Computed values

formula, symmetry, method, result
Zr2Ni2GaBi, I-42d, r2SCAN, √⟨u²⟩ per Cartesian component for Zr at 0 K 0.035 angstrom; √⟨u²⟩ per Cartesian component for Ni at 0 K 0.040 angstrom; √⟨u²⟩ per Cartesian component for Ga at 0 K 0.040 angstrom; √⟨u²⟩ per Cartesian component for Bi at 0 K 0.028 angstrom
GaCu₂Ba, #166, r2SCAN, √⟨u²⟩ per Cartesian component for Ba at 0 K 0.045 angstrom; √⟨u²⟩ per Cartesian component for Cu at 0 K 0.048 angstrom; √⟨u²⟩ per Cartesian component for Ga at 0 K 0.049 angstrom